DFT results

[rev-vdW-DF2] TS for inward diffusion of B at Al-terminated Al₃Ti(110), between the most stable adsorbed and absorbed (≤ 2.15 Å deep) states of B, at 1.4 atoms/nm² (remark: the highest saddle may be that of a move along the surface): B vib. freq. (fixed host, lower of 2 modes ⊥ to path) = 358 cm-1, B local vibrational mode (LVM) frequency, higher of two normal to the migration path, host frozen = 569 cm-1